DFT results

With DFT (PBEsol), we obtain for YCr2O6 (P-31m) a density of states within about 0.4 eV of the Fermi level of 0.451 states/eV per atom, a spin polarisation near the Fermi level of 99.88 % and a largest spin moment on one atom of 1.401 μB.
With N12, we obtain for Co5Fe (P-62m, no. 189) a density of states within about 0.4 eV of the Fermi level of 1.365 states/eV per atom, a spin polarisation near the Fermi level of -29.58 % and a largest spin moment on one atom of 2.325 μB.
Calculations on CaZn4Si3 (P4/mmm) with r2SCAN+D3(BJ)-ATM yield a density of states within about 0.4 eV of the Fermi level of 0.170 states/eV per atom.
Calculations on the point defect Pb_Sn (next to 6 Nb and 6 Sn) in TiNbCSn (P-6m2, no. 187) (1 out of 8) with TPSS yield a density of states within about 0.4 eV of the Fermi level of 0.539 states/eV per atom.
Calculations on the neutral point defect Se_i in Y8P3Se4S (R-3m, no. 166) (32 atoms per supercell) with DFT (r2SCAN) yield a density of states within about 0.4 eV of the Fermi level of 0.310 states/eV per atom.
With DFT (r2SCAN), we obtain for the neutral point defect Pd_Fe in PdFe2 (Fd-3m, no. 227) (24 atoms per supercell) a density of states within about 0.4 eV of the Fermi level of 0.556 states/eV per atom, a spin polarisation near the Fermi level of -52.63 %, a net spin moment of the cell of 45.38 μB and a largest spin moment on one atom of 2.951 μB.
With DFT (PBEsol), we obtain for the neutral point defect Cr_Ti (site 2 of 2) in CrVTi4N6 (C2/m, no. 12) (24 atoms per supercell) (remark: doubtful) a density of states within about 0.4 eV of the Fermi level of 0.499 states/eV per atom, a spin polarisation near the Fermi level of -3.73 %, a net spin moment of the cell of 3.86 μB and a largest spin moment on one atom of 1.823 μB.
Calculations on VNbCSn (P-6m2, no. 187) with DFT (PBEsol) yield a density of states within about 0.4 eV of the Fermi level of 0.641 states/eV per atom.
With optB88-vdW, we obtain for Rh7Pt (Fm-3m) a density of states within about 0.4 eV of the Fermi level of 1.438 states/eV per atom.
Calculations on Fe substituting for Pd (site 1 of 3) in Pd3CuSe6 (R3) (1 in 12) with hybrid DFT (HSE06) yield a density of states within about 0.4 eV of the Fermi level of 0.296 states/eV per atom.
Calculations on the point defect In_Zn in Zn6Ru (Fm-3m, no. 225) (1 out of 24) with DFT (PBEsol) yield a density of states within about 0.4 eV of the Fermi level of 0.367 states/eV per atom.
With r2SCAN+SOC, we obtain for the neutral point defect Sb_Hf (15-fold site) in PtHf10Sb5 (C2, no. 5) (32 atoms per supercell) a density of states within about 0.4 eV of the Fermi level of 0.595 states/eV per atom.
Calculations on the point defect Al_Si in Ag2SrGeSi (I4mm, no. 107) (1 out of 5) with BEEF-vdW yield a density of states within about 0.4 eV of the Fermi level of 0.346 states/eV per atom.
With DFT (PBEsol), we obtain for Ti3Ta2Nb2N7 (Cm) a density of states within about 0.4 eV of the Fermi level of 0.508 states/eV per atom.
Calculations on the point defect Sb_Pt in PtTiSe3Te (P3m1, no. 156) (1 out of 4) with r2SCAN+D3(BJ) yield a density of states within about 0.4 eV of the Fermi level of 0.441 states/eV per atom.
With rMS-RPBEl, we obtain for the neutral point defect Ga_As in Ga4N2AsSb (P-4m2, no. 115) (32 atoms per supercell) (remark: doubtful) a density of states within about 0.4 eV of the Fermi level of 0.227 states/eV per atom.
With v2-sregTM, we obtain for the neutral point defect As_Ge (site 3 of 3) in Pd4La2Ge3As (P4mm, no. 99) (30 atoms per supercell) a density of states within about 0.4 eV of the Fermi level of 0.491 states/eV per atom.
With vdW-DF2, we obtain for the neutral point defect v_Mo in Cr2Mo (Fd-3m, no. 227) (24 atoms per supercell) a density of states within about 0.4 eV of the Fermi level of 1.136 states/eV per atom.
Calculations on Ca8As5S (I-4, no. 82) with hybrid DFT (HSE06) yield a density of states within about 0.4 eV of the Fermi level of 0.407 states/eV per atom.
With LDA+SOC, we obtain for the point defect Nb_Ti in Ga2PtRhTi2 (P-6m2, no. 187) (x_Nb = 25%) a density of states within about 0.4 eV of the Fermi level of 0.589 states/eV per atom.
Calculations on Cu3InO2 (Ibam, no. 72) with MS-PBEl yield a density of states within about 0.4 eV of the Fermi level of 0.141 states/eV per atom.
With DFT (PBEsol), we obtain for the neutral point defect Nb_Zr in Pt9NbZr2 (P4/mmm, no. 123) (24 atoms per supercell) a density of states within about 0.4 eV of the Fermi level of 0.810 states/eV per atom.
With vdW-DF-cx, we obtain for a neutral Sr-on-Mg antisite in Sr2MgIn7 (P-4m2) (40-atom cell) a density of states within about 0.4 eV of the Fermi level of 0.333 states/eV per atom.
Calculations on the point defect Ge_As in CuAsSe (Pnma, no. 62) (1 out of 8) with r2SCAN+SOC yield a density of states within about 0.4 eV of the Fermi level of 0.191 states/eV per atom.
Calculations on the point defect Au_Co (site 3 of 3) in Co5Fe9Mn2 (P4/mmm, no. 123) (1 out of 10) with DFT (r2SCAN) yield a density of states within about 0.4 eV of the Fermi level of 0.535 states/eV per atom, a spin polarisation near the Fermi level of -18.33 %, a net spin moment of the cell of 76.53 μB and a largest spin moment on one atom of 2.859 μB.
With DFT (r2SCAN), we obtain for Li substituting for Ga in Ta2GaC MAX phase (P63/mmc) (1 in 8) a density of states within about 0.4 eV of the Fermi level of 0.331 states/eV per atom.
With HSEsol, we obtain for the point defect Sb_P in RhTaP (Pnma, no. 62) (1 out of 8) a density of states within about 0.4 eV of the Fermi level of 0.373 states/eV per atom.
Calculations on the neutral point defect Ru_Ir in IrRu5 (P-62m, no. 189) (36 atoms per supercell) with r2SCAN+SOC yield a density of states within about 0.4 eV of the Fermi level of 0.787 states/eV per atom.
With DFT (LDA), we obtain for the point defect Sn_In (site 1 of 2) in In2ZnRh4Fe (P4/mmm, no. 123) (x_Sn = 25%) a density of states within about 0.4 eV of the Fermi level of 0.700 states/eV per atom, a spin polarisation near the Fermi level of -61.99 %, a net spin moment of the cell of 8.301 μB and a largest spin moment on one atom of 3.103 μB.
With DFT (r2SCAN), we obtain for neutral vanadium on the Sb site in VHf6Sb2 (P31m, no. 157) (27 atoms per supercell) a density of states within about 0.4 eV of the Fermi level of 0.811 states/eV per atom.
Calculations on a neutral As-on-Mn antisite in MnRhAs (P63mc) (36-atom cell) with DFT (PBEsol) yield a density of states within about 0.4 eV of the Fermi level of 0.530 states/eV per atom, a spin polarisation near the Fermi level of -8.20 %, a net spin moment of the cell of 36.81 μB and a largest spin moment on one atom of 3.446 μB.
With r2SCAN+SOC, we obtain for Ir substituting for Al in A15 Nb3Al (Pm-3n) (1 in 8) a density of states within about 0.4 eV of the Fermi level of 1.069 states/eV per atom.